Computed values

We ran r2SCAN on LiMgOF (space group P4/nmm) and found that its G is 90 GPa and its elastic modulus (E) is 216 GPa. When cubic spinel ZnGa2O4 is calculated with HSE06, the computed direct gap Eg^dir is 4.61 eV and the computed fundamental gap including spin–orbit effects is 4.40 eV. When Ti6Pd16Si7 (space group Fm-3m) is calculated with r2SCAN, the cell volume per atom is 14.7 A^3/atom. When Fr6ScSb3 (space group P21/m) is calculated with r2SCAN+rVV10, the bulk modulus is 15 GPa. We ran r2SCANh on GeTa2O6 (space group P1) and found that its formation energy is -2.60 eV/atom. We ran r2SCAN+U on GeMo2O5 (space group C2/c) and found that its G is 79 GPa and its elastic modulus (E) is 207 GPa. We ran the study of a defect (r2SCAN, against HSE06's band edges) on the H interstitial in B2AsP (space group Cmmm) and found that its mid-gap defect formation energy in the most favourable chemical-potential limit is 2.41 eV. When Rb2AsSe2 (space group C2/m) is calculated with HSE06+D3, the computed direct gap Eg^dir is 2.05 eV and the density is 4.06 g/cm3. We ran r2SCAN on LaTa2Ru3 (space group P4/mmm) and found that its bulk modulus is 164 GPa. We ran r2SCAN on MnSn (space group P63/mmc) and found that its formation energy is 0.01 eV/atom. When a (100)-oriented surface of ZrGe8Si3Se24 (space group C2) is calculated with the study of adsorption in HSE06 (starting from r2SCAN+rVV10's structures), the HSE06 adsorption energy of CO is -0.07 eV. We ran r2SCAN on a (101)-oriented surface of LaIrSi3 (space group I4mm) and found that its surface formation energy is 1.44 J m-2.